Calculations on BaCa6O17V4 (space group R-3m, #166) with r2SCAN meta-GGA yield a total (electronic + ionic) dielectric constant of 18.

With r2SCAN and r2SCAN+rVV10, we obtain for CsDyCdSe3 (space group Cmcm) a total (electronic + ionic) dielectric constant of 11.

With r2SCAN meta-GGA, we obtain for Au2BaF8 (space group I-4, #82) a total (electronic + ionic) dielectric constant of 6.

Calculations on CoCuO7P2 (space group P1, #1) with r2SCAN+U and HSE06 yield a total (electronic + ionic) dielectric constant of 10.

With r2SCAN and r2SCAN+rVV10, we obtain for BiSe2 (space group C2/m, #12) a total (electronic + ionic) dielectric constant of 49.

Calculations on CoGeO4Zn (space group P4122, #91) with r2SCAN+U and HSE06 yield a total (electronic + ionic) dielectric constant of 10.

With r2SCAN meta-GGA, we obtain for Ho3PrS6 (space group P21/m, #11) a total (electronic + ionic) dielectric constant of 16.

With r2SCAN meta-GGA, we obtain for CsAsF4 (space group P21) a total (electronic + ionic) dielectric constant of 6.

With r2SCAN meta-GGA, we obtain for F6Sn2Zn (space group P21/c, #14) a total (electronic + ionic) dielectric constant of 8.

With r2SCAN and r2SCAN+rVV10, we obtain for LiClO4·3H2O (space group P63mc, #186) a total (electronic + ionic) dielectric constant of 6.

Calculations on NaAuO2 (space group Cmcm) with r2SCAN meta-GGA yield a total (electronic + ionic) dielectric constant of 7.

With r2SCAN meta-GGA, we obtain for KNaPrTaO5 (space group P4/nmm) a total (electronic + ionic) dielectric constant of 12.

In experiments on MgS (rock salt, Fm-3m), the static permittivity is 11. With r2SCAN meta-GGA, we obtain for MgS (space group R3m, #160) a total (electronic + ionic) dielectric constant of 6.

Calculations on MnOSe6Y4 (space group P63mc, #186) with r2SCAN and PBEsol+U yield a total (electronic + ionic) dielectric constant of 24.

Calculations on Ca6GaN5 (space group P63/mcm, #193) with r2SCAN meta-GGA yield a total (electronic + ionic) dielectric constant of 14.

Calculations on LuScO3 (space group Pnma) with r2SCAN meta-GGA yield a total (electronic + ionic) dielectric constant of 29.

With r2SCAN and r2SCAN+rVV10, we obtain for WMo2Te2Se4 (space group P3m1) a total (electronic + ionic) dielectric constant of 14.

Calculations on KO4Ru (space group I41/a, #88) with PBEsol+U yield a total (electronic + ionic) dielectric constant of 7.

Calculations on Ba3C5F2La2O15 (space group C2/m, #12) with r2SCAN meta-GGA yield a total (electronic + ionic) dielectric constant of 11.

With r2SCAN+U and HSE06, we obtain for FeAlF6 (space group R-3) a total (electronic + ionic) dielectric constant of 6.

Calculations on F4MnRb (space group P21/c, #14) with r2SCAN+U and HSE06 yield a total (electronic + ionic) dielectric constant of 6.

With r2SCAN and HSE06, we obtain for Gd2RuO6 (space group C2/c) a total (electronic + ionic) dielectric constant of 18.

With r2SCAN meta-GGA, we obtain for AsCs2LiO4 (space group Cmc21, #36) a total (electronic + ionic) dielectric constant of 8.

With r2SCAN+U and HSE06, we obtain for AgF6IrNi (space group P-31c, #163) a total (electronic + ionic) dielectric constant of 5.